r2SCAN+rVV10 run on TiCuBi (space group Pmma) finished: mean interband ε″ (800–2500 nm) = 24
r²SCAN run on cobalt palladium arsenide (CoPdAs) (space group P4/nmm) finished: mean interband ε″ (800–2500 nm) = 34
r²SCAN run on intermetallic Ti6MnRu5 (space group Immm) finished: mean interband ε″ (800–2500 nm) = 12
r²SCAN run on intermetallic SrPd2Au4 (space group I4/mmm) finished: mean interband ε″ (800–2500 nm) = 38
r²SCAN run on calcium palladium phosphide (Ca2PdP2) (space group C2/m) finished: mean interband ε″ (800–2500 nm) = 5.0
r²SCAN run on intermetallic ScPd12Bi3 (space group P4/mmm) finished: mean interband ε″ (800–2500 nm) = 40
r²SCAN run on lanthanum ruthenium rhodium silicide (LaRuRhSi2) (space group I-4m2) finished: mean interband ε″ (800–2500 nm) = 20
r²SCAN run on MgPd3Au2 (space group P-62m) finished: mean interband ε″ (800–2500 nm) = 31
r²SCAN run on intermetallic NiRh2Ir (space group I4/mmm) finished: mean interband ε″ (800–2500 nm) = 114
r²SCAN run on intermetallic CaLa2Ir2 (space group P4/mbm) finished: mean interband ε″ (800–2500 nm) = 37
r²SCAN run on niobium ruthenium arsenide (NbRuAs) (space group P-62m) finished: mean interband ε″ (800–2500 nm) = 44
r²SCAN run on YbMgGa4 (space group P-6m2) finished: mean interband ε″ (800–2500 nm) = 32
r²SCAN run on intermetallic Cr3MnAl2 (space group P4mm) finished: mean interband ε″ (800–2500 nm) = 25
r²SCAN run on lanthanum manganese germanide (LaMnGe3) (space group P6_3/mmc) finished: mean interband ε″ (800–2500 nm) = 37
r²SCAN run on intermetallic TiPt2Zn (space group Pmmn) finished: mean interband ε″ (800–2500 nm) = 30
r²SCAN run on lanthanum gold zinc germanide (La2Au4ZnGe3) (space group P-4m2) finished: mean interband ε″ (800–2500 nm) = 30
r²SCAN run on Sc8P3NS4 (space group R-3m) finished: mean interband ε″ (800–2500 nm) = 7.8
r²SCAN run on rhodium titanium sulfide (Rh2Ti4S9) (space group P-3c1) finished: mean interband ε″ (800–2500 nm) = 28
r²SCAN run on Ta2Pt (space group Fmmm) finished: mean interband ε″ (800–2500 nm) = 29
r²SCAN run on ScTi2NiIr2Al3 (space group Amm2) finished: mean interband ε″ (800–2500 nm) = 33
r²SCAN run on Sr2AuZn4Ge3 (space group P-4m2) finished: mean interband ε″ (800–2500 nm) = 19
r²SCAN run on Sc3ZnC4 (space group Immm) finished: mean interband ε″ (800–2500 nm) = 24
r2SCAN+U run on CeBi2O4Te (space group P4/mmm) finished: mean interband ε″ (800–2500 nm) = 3.2
r²SCAN run on Pd9ZnIn2 (space group P4/mmm) finished: mean interband ε″ (800–2500 nm) = 31